Calculated properties

formula	symmetry	system	theory	remark	result
NZP-type SrZr4P6O24	-	p-type conduction	HSE06 with spin–orbit coupling	The holes are so heavy that they may hop rather than move in bands, which the calculation assumes	thermopower at 600 K for a doping level of 1e+18 cm⁻³ 815 μV/K; thermopower at 600 K for a doping level of 1e+19 cm⁻³ 617 μV/K; thermopower at 600 K for a doping level of 1e+20 cm⁻³ 418 μV/K; thermopower at 600 K for a doping level of 1e+21 cm⁻³ 218 μV/K
ZnCd4S5	#160	p-type conduction	r2SCAN with spin–orbit coupling	-	thermopower at 600 K for a doping level of 1e+18 cm⁻³ 663 μV/K; thermopower at 600 K for a doping level of 1e+19 cm⁻³ 466 μV/K; thermopower at 600 K for a doping level of 1e+20 cm⁻³ 275 μV/K; thermopower at 600 K for a doping level of 1e+21 cm⁻³ 122 μV/K
ScSe2	#12	n-type conduction	r2SCAN with spin–orbit coupling	-	thermopower at 600 K for a doping level of 1e+18 cm⁻³ -643 μV/K; thermopower at 600 K for a doping level of 1e+19 cm⁻³ -445 μV/K; thermopower at 600 K for a doping level of 1e+20 cm⁻³ -251 μV/K; thermopower at 600 K for a doping level of 1e+21 cm⁻³ -88 μV/K
AlBeNa3Si2O8	#18	n-type conduction	r2SCAN with spin–orbit coupling	-	thermopower at 600 K for a doping level of 1e+18 cm⁻³ -493 μV/K; thermopower at 600 K for a doping level of 1e+19 cm⁻³ -298 μV/K; thermopower at 600 K for a doping level of 1e+20 cm⁻³ -124 μV/K
In2CuAgS4	#82	n-type conduction	HSE06 with spin–orbit coupling	-	thermopower at 600 K for a doping level of 1e+18 cm⁻³ -348 μV/K; thermopower at 600 K for a doping level of 1e+19 cm⁻³ -166 μV/K; thermopower at 600 K for a doping level of 1e+20 cm⁻³ -54 μV/K
strontium pyroantimonate (Sr2Sb2O7)	#74	p-type conduction	HSE06 with spin–orbit coupling	-	thermopower at 600 K for a doping level of 1e+18 cm⁻³ 734 μV/K; thermopower at 600 K for a doping level of 1e+19 cm⁻³ 536 μV/K; thermopower at 600 K for a doping level of 1e+20 cm⁻³ 339 μV/K; thermopower at 600 K for a doping level of 1e+21 cm⁻³ 149 μV/K
CaAu2S4O16	#12	p-type conduction	HSE06 with spin–orbit coupling	The holes are so heavy that they may hop rather than move in bands, which the calculation assumes	thermopower at 600 K for a doping level of 1e+18 cm⁻³ 805 μV/K; thermopower at 600 K for a doping level of 1e+19 cm⁻³ 606 μV/K; thermopower at 600 K for a doping level of 1e+20 cm⁻³ 408 μV/K; thermopower at 600 K for a doping level of 1e+21 cm⁻³ 205 μV/K
SnAgLa3S7	#173	n-type conduction	HSE06 with spin–orbit coupling	-	thermopower at 600 K for a doping level of 1e+18 cm⁻³ -654 μV/K; thermopower at 600 K for a doping level of 1e+19 cm⁻³ -456 μV/K; thermopower at 600 K for a doping level of 1e+20 cm⁻³ -264 μV/K; thermopower at 600 K for a doping level of 1e+21 cm⁻³ -96 μV/K
holmium hydride oxide (HoHO)	#216	n-type conduction	HSE	-	thermopower at 600 K for a doping level of 1e+18 cm⁻³ -686 μV/K; thermopower at 600 K for a doping level of 1e+19 cm⁻³ -488 μV/K; thermopower at 600 K for a doping level of 1e+20 cm⁻³ -294 μV/K; thermopower at 600 K for a doping level of 1e+21 cm⁻³ -126 μV/K
Bi2Mg2Sr	#164	p-type conduction	r2SCAN with spin–orbit coupling	The undoped crystal's own electrons and holes change the coefficient by 10 μV/K or more up to 10¹⁸ per cm³ at 600 K and up to 10¹⁹ at 900 K, and the second set's often at heavier doping and lower temperature too. Those values hang on the gap, and on giving electrons and holes the same relaxation time. r2SCAN usually makes a gap too narrow. HSE06 gives these bands a gap of 0.50 eV	thermopower at 600 K for a doping level of 1e+18 cm⁻³ 462 μV/K; thermopower at 600 K for a doping level of 1e+19 cm⁻³ 290 μV/K; thermopower at 600 K for a doping level of 1e+20 cm⁻³ 121 μV/K
Ca4OCl6	P63mc	holes	r2SCAN with spin–orbit coupling	The holes are so heavy that they may hop rather than move in bands, which the calculation assumes	thermopower at 600 K for a doping level of 1e+18 cm⁻³ 817 μV/K; thermopower at 600 K for a doping level of 1e+19 cm⁻³ 619 μV/K; thermopower at 600 K for a doping level of 1e+20 cm⁻³ 421 μV/K; thermopower at 600 K for a doping level of 1e+21 cm⁻³ 225 μV/K
Mo2CaO7	#4	p-type conduction	r2SCAN with spin–orbit coupling	The holes are so heavy that they may hop rather than move in bands, which the calculation assumes	thermopower at 600 K for a doping level of 1e+18 cm⁻³ 864 μV/K; thermopower at 600 K for a doping level of 1e+19 cm⁻³ 665 μV/K; thermopower at 600 K for a doping level of 1e+20 cm⁻³ 467 μV/K; thermopower at 600 K for a doping level of 1e+21 cm⁻³ 268 μV/K
TiKPSe5	#12	n-type conduction	HSE06 with spin–orbit coupling	-	thermopower at 600 K for a doping level of 1e+18 cm⁻³ -670 μV/K; thermopower at 600 K for a doping level of 1e+19 cm⁻³ -472 μV/K; thermopower at 600 K for a doping level of 1e+20 cm⁻³ -273 μV/K; thermopower at 600 K for a doping level of 1e+21 cm⁻³ -69 μV/K
Y3In3ZrSe8	R-3m	electrons	HSE06 with spin–orbit coupling	-	thermopower at 600 K for a doping level of 1e+18 cm⁻³ -338 μV/K; thermopower at 600 K for a doping level of 1e+19 cm⁻³ -382 μV/K; thermopower at 600 K for a doping level of 1e+20 cm⁻³ -192 μV/K; thermopower at 600 K for a doping level of 1e+21 cm⁻³ -73 μV/K
TlI-type tin monosulfide	-	p-type conduction	HSE06 with spin–orbit coupling	-	thermopower at 600 K for a doping level of 1e+18 cm⁻³ 442 μV/K; thermopower at 600 K for a doping level of 1e+19 cm⁻³ 259 μV/K; thermopower at 600 K for a doping level of 1e+20 cm⁻³ 121 μV/K
As2TeSe2	#166	n-type conduction	HSE06 with spin–orbit coupling	-	thermopower at 600 K for a doping level of 1e+18 cm⁻³ -430 μV/K; thermopower at 600 K for a doping level of 1e+19 cm⁻³ -282 μV/K; thermopower at 600 K for a doping level of 1e+20 cm⁻³ -147 μV/K; thermopower at 600 K for a doping level of 1e+21 cm⁻³ -67 μV/K